First-principles data

Formula & System & Method & Remark & Result \\
\hline
amorphous InGaZnO_x (In/Ga/Zn molar ratio 2/3/1) & O atom (neighbours Ga at 1.88 Å (which has 5 O), Ga at 1.89 Å (4 O), Zn at 2.10 Å (4 O), Zn at 2.12 Å (6 O)), melt-quench model no. 1, without defects, 1 eV smearing, energy calibration from the experimental ZnO peak position & r²SCAN with half a core hole & such values missed their lab check; a learned potential made the glass & O K-edge onset energy (σ = 0.25 Mb) 532.50 eV; center of gravity of the O K-edge absorption from 528 to 548 eV 539.25 eV; location of the 1st of 4 maxima in the O K-edge absorption cross-section 534.9 eV; energy position of oxygen K-edge XANES peak 2 of 4 538.0 eV; O K-edge absorption peak energy (3rd of 4 peaks) 540.8 eV; X-ray absorption peak energy E_p (O K edge, 4th of 4 peaks) 544.9 eV \\
amorphous Ga-Zn-O with Ga:Zn = 5:1 & O atom (neighbours Ga at 1.83 Å (which has 4 O), Ga at 1.92 Å (5 O), Ga at 2.05 Å (5 O)), melt-quench model no. 6, without defects, 1 eV smearing, energy calibration from the experimental ZnO peak position & r²SCAN with half a core hole & such values missed their lab check; a learned potential made the glass & O K-edge onset energy (σ = 0.25 Mb) 532.87 eV; center of gravity of the O K-edge absorption from 528 to 548 eV 539.28 eV; location of the 1st of 3 maxima in the O K-edge absorption cross-section 535.4 eV; energy position of oxygen K-edge XANES peak 2 of 3 539.8 eV; O K-edge absorption peak energy (3rd of 3 peaks) 545.5 eV \\
amorphous Ga-Zn oxide (Ga:Zn = 2:1) & O atom (neighbours Ga at 1.83 Å (which has 4 O), Ga at 1.91 Å (4 O), Zn at 1.93 Å (4 O)), defect-free, quenched sample 2, 1 eV broadening, energy scale calibrated to ZnO's measured peak & r²SCAN with half a core hole & such values missed their lab check; a learned potential made the glass & O K-edge onset energy (σ = 0.25 Mb) 532.71 eV; center of gravity of the O K-edge absorption from 528 to 548 eV 539.00 eV; location of the 1st of 2 maxima in the O K-edge absorption cross-section 535.7 eV; energy position of oxygen K-edge XANES peak 2 of 2 540.5 eV \\
amorphous InGaZnO_x (In/Ga/Zn molar ratio 2/1/1) & O atom (of those within 4 Å) whose 1s level changes most at an O vacancy (charge 0) & r²SCAN with a full core hole & such values missed their lab check; a learned potential made the glass; some sites may ionize in a larger cell; some sites include a lasting rearrangement of the glass & site-averaged O K-edge XANES onset energy (33 sites, 0.25 Mb cross-section criterion, 1 eV broadening, energy scale aligned with the measured ZnO peak) 531.43 eV; photon energy at which the O K-edge absorption cross-section rises to 0.25 Mb (lowest of 33 sites, 1 eV broadening, calibrated on the experimental ZnO peak) 530.51 eV; O K-edge XANES onset energy (maximum across 33 sites, 0.25 Mb cross-section criterion, 1 eV broadening, energy scale aligned with the measured ZnO peak) 532.23 eV; 1σ spread in the O K-edge onset energy across 33 sites 0.38 eV; mean E_onset at the O K edge (4 sites bonded to 2 In + 1 Ga, threshold 0.25 Mb, broadening 1 eV, calibrated to expt. ZnO peak) 531.72 eV; mean O K-edge absorption onset over the 6 sites bonded to 2 In, 1 Ga and 1 Zn (cross-section threshold 0.25 Mb, 1 eV broadening, calibrated to the measured ZnO peak) 531.72 eV \\
amorphous In-Ga-O with In:Ga = 2:1 & O atom (of a hydroxyl; neighbours In at 2.18 Å (which has 6 O), Ga at 2.24 Å (6 O), In at 2.25 Å (6 O); H at 0.979 Å; 0.98 Å from the defect) at interstitial H (charge +1; as a hydroxyl; nearest metals Ga at 2.6 Å, In at 2.7 Å, In at 2.8 Å, In at 2.8 Å and Ga at 3.1 Å), 1 eV broadening, energies calibrated against the measured ZnO peak & LAK with a full core hole on r²SCAN geometries & such values missed their lab check; a learned potential made the glass & O K-edge onset energy (σ = 0.25 Mb) 533.66 eV; center of gravity of the O K-edge absorption from 528 to 548 eV 539.27 eV; photon energy hν of the single maximum in the O K-edge photoabsorption cross-section 536.6 eV \\
amorphous In-Zn oxide (In:Zn = 2:1) & O atom (neighbours In at 2.01 Å (which has 4 O), In at 2.07 Å (6 O), In at 2.14 Å (5 O)), defect-free, quenched sample 2, 1 eV broadening, energy scale calibrated to ZnO's measured peak & r²SCAN with a full core hole & such values missed their lab check; a learned potential made the glass & O K-edge onset energy (σ = 0.25 Mb) 531.18 eV; center of gravity of the O K-edge absorption from 528 to 548 eV 538.58 eV; location of the 1st of 3 maxima in the O K-edge absorption cross-section 532.7 eV; energy position of oxygen K-edge XANES peak 2 of 3 535.4 eV; O K-edge absorption peak energy (3rd of 3 peaks) 539.4 eV \\
amorphous In-Zn oxide (In:Zn = 1:2) & O atom (neighbours Zn at 1.96 Å (which has 4 O), Zn at 1.98 Å (4 O), In at 2.14 Å (5 O), In at 2.46 Å (5 O); 3.73 Å from the defect) at an O vacancy (charge +2; the missing O was bonded to 5 Zn; nearest metals Zn at 2.0 Å, Zn at 2.1 Å, Zn at 2.1 Å, Zn at 2.5 Å and Zn at 2.5 Å), 1 eV broadening, energy scale calibrated to ZnO's measured peak & r²SCAN with a full core hole & such values missed their lab check; a learned potential made the glass; includes a lasting rearrangement of the glass & O K-edge onset energy (σ = 0.25 Mb) 531.50 eV; center of gravity of the O K-edge absorption from 528 to 548 eV 538.10 eV; location of the 1st of 2 maxima in the O K-edge absorption cross-section 532.9 eV; energy position of oxygen K-edge XANES peak 2 of 2 538.0 eV \\
amorphous Ga2O3 & O atom (neighbours Ga at 1.91 Å (which has 4 O), Ga at 1.93 Å (5 O), Ga at 2.24 Å (5 O), Ga at 2.27 Å (5 O); 1.55 Å from the defect) at an O vacancy (charge +2; the missing O was bonded to 3 Ga; nearest metals Ga at 1.7 Å, Ga at 2.0 Å, Ga at 2.8 Å, Ga at 3.3 Å and Ga at 3.3 Å), 1 eV broadening, energies calibrated against the measured ZnO peak & r²SCAN with half a core hole & such values missed their lab check; a learned potential made the glass; includes a lasting rearrangement of the glass & O K-edge onset energy (σ = 0.25 Mb) 532.33 eV; center of gravity of the O K-edge absorption from 528 to 548 eV 538.90 eV; location of the 1st of 2 maxima in the O K-edge absorption cross-section 533.6 eV; energy position of oxygen K-edge XANES peak 2 of 2 540.3 eV \\
amorphous InGaZnO_x (In/Ga/Zn molar ratio 5/1/3) & O atom (neighbours Zn at 1.90 Å (which has 4 O), In at 2.07 Å (5 O), In at 2.11 Å (5 O); 2.89 Å from the defect) at an O vacancy (charge +2; the missing O was bonded to 3 In and 1 Zn; nearest metals Zn at 2.1 Å, In at 2.5 Å, In at 2.6 Å, In at 2.8 Å and Zn at 3.1 Å), 1 eV broadening, energies calibrated against the measured ZnO peak & r²SCAN with half a core hole & such values missed their lab check; a learned potential made the glass; includes a lasting rearrangement of the glass & O K-edge onset energy (σ = 0.25 Mb) 530.81 eV; center of gravity of the O K-edge absorption from 528 to 548 eV 538.70 eV; location of the 1st of 4 maxima in the O K-edge absorption cross-section 532.5 eV; energy position of oxygen K-edge XANES peak 2 of 4 535.0 eV; O K-edge absorption peak energy (3rd of 4 peaks) 539.0 eV; X-ray absorption peak energy E_p (O K edge, 4th of 4 peaks) 543.9 eV \\
amorphous InGaZnO_x (In/Ga/Zn molar ratio 1/4/1) & O atom (neighbours Ga at 1.83 Å (which has 5 O), Ga at 1.85 Å (5 O), In at 2.35 Å (7 O)), melt-quench model no. 5, without defects, 1 eV smearing, energy calibration from the experimental ZnO peak position & LAK with a full core hole on r²SCAN geometries & such values missed their lab check; a learned potential made the glass & O K-edge onset energy (σ = 0.25 Mb) 532.30 eV; center of gravity of the O K-edge absorption from 528 to 548 eV 538.86 eV; location of the 1st of 4 maxima in the O K-edge absorption cross-section 533.8 eV; energy position of oxygen K-edge XANES peak 2 of 4 536.3 eV; O K-edge absorption peak energy (3rd of 4 peaks) 538.2 eV; X-ray absorption peak energy E_p (O K edge, 4th of 4 peaks) 546.7 eV \\
amorphous Ga-Zn-O with Ga:Zn = 1:1 & O atom (of a hydroxyl; neighbours Ga at 1.89 Å (which has 4 O), Ga at 2.15 Å (5 O); H at 0.999 Å; 1.0 Å from the defect) at interstitial H (charge +1; as a hydroxyl; nearest metals Ga at 2.4 Å, Zn at 2.6 Å, Zn at 2.6 Å, Ga at 2.6 Å and Zn at 2.7 Å), 1 eV broadening, energies calibrated against the measured ZnO peak & r²SCAN with half a core hole & such values missed their lab check; a learned potential made the glass & O K-edge onset energy (σ = 0.25 Mb) 533.19 eV; center of gravity of the O K-edge absorption from 528 to 548 eV 540.31 eV; location of the 1st of 2 maxima in the O K-edge absorption cross-section 536.3 eV; energy position of oxygen K-edge XANES peak 2 of 2 540.9 eV \\
amorphous InGaZnO_x (In/Ga/Zn molar ratio 3/1/2) & O atom (neighbours Ga at 1.81 Å (which has 4 O), In at 2.07 Å (6 O), In at 2.14 Å (6 O)), melt-quench model no. 6, without defects, 1 eV smearing, energy calibration from the experimental ZnO peak position & r²SCAN with half a core hole & such values missed their lab check; a learned potential made the glass & O K-edge onset energy (σ = 0.25 Mb) 531.95 eV; center of gravity of the O K-edge absorption from 528 to 548 eV 538.93 eV; location of the 1st of 2 maxima in the O K-edge absorption cross-section 535.9 eV; energy position of oxygen K-edge XANES peak 2 of 2 540.0 eV \\